Simulation summary

Crystal	Space group	Theory	Remark	Heat of formation [eV per atom]
Cs3KH4S4	R3m	PBEsol	-	-0.79
triclinic Sr2Ba4Se3Te3	P-1	optB88-vdW	doubtful: it includes the strain energy of another functional's geometry	-2.00